Calculated properties

## 2×1-reconstructed Si(001) with all other surface sites terminated by H, reaction GeCl3* + H* → GeCl2* + HCl(g) (elimination from an adsorbed fragment; the group's Cl leaves with the other site's H) at neighbouring atoms of two dimers in one row (Ge-GeCl3 and Ge-H), simulation cell of area 2.36 nm²
r2SCAN+rVV10 results
transition-state shift in the cell's outward dipole with respect to the surface before the reaction step: -0.06 e Å
Hirshfeld net atomic charge of the reacting hydrogen in the activated complex: 0.02 e
Hirshfeld net atomic charge of the reacting chlorine in the activated complex: -0.10 e